DFT results

We ran r2SCAN+rVV10 on the band of the O-H stretch of OH bonded to Hf (the 2nd highest in wavenumber of 3 such; one mode per cell) at the reacting site before the step Hf-O-H* + SiMe3(NMe2) → Hf-O-SiMe3* + HNMe2 (earlier: HfCl4 binds at O-H and loses Cl as HCl, then H2O replaces the grafted group's Cl with OH, releasing HCl (three times)) on OH-terminated α-cristobalite SiO2(101) with 4.9 single Si-OH groups per nm² (1.6 nm² surface cell) (remark: such values missed their lab check in r2SCAN+rVV10) and found that its ν̃_harm is 3852 cm⁻¹, its Morse-corrected vibrational frequency is 3667 cm⁻¹ and its harmonic wavenumber ν̃ of the deuterated analogue (D instead of H) is 2806 cm⁻¹.